DFT results

ωB97M-V/SMD//B3LYP-D4 with no outer waters gives aqueous [Zn(C3H4N2)3(H2O)3]²⁺ (octahedral, singlet, ligand bound by 3 ring N, protonated at ring N ×3; ligand, in any protonation state: imidazole) a HOMO energy of -9.238 eV, a lowest unoccupied MO energy (orbital may be spatially diffuse) of 0.420 eV, a continuum-model energy of solvation of -682.7 kJ/mol and an electric dipole moment μ (centre-of-mass origin) of 7.76 D.

ωB97M-V/SMD//B3LYP-D4 with no outer waters predicts that the [Hf(C6H5O)(OH)5]²⁻ dianion in the aqueous phase (octahedral, singlet, ligand bound by 1 phenolic O; ligand, in any protonation state: phenolate) has a HOMO energy of -7.992 eV, a lowest unoccupied MO energy (orbital may be spatially diffuse) of 0.913 eV, a continuum-model energy of solvation of -858.2 kJ/mol and an electric dipole moment μ (centre-of-mass origin) of 7.27 D.